Simulation summary

Fe2GeO4 in Fd-3m, start: HSE06 by DFT (HSE06) => bandgap of the HSE06 calculation used as input to G0W0 2.17 eV
MnGa2S4 in I-4, start: HSE06 by DFT (HSE06) => bandgap of the HSE06 calculation used as input to G0W0 3.53 eV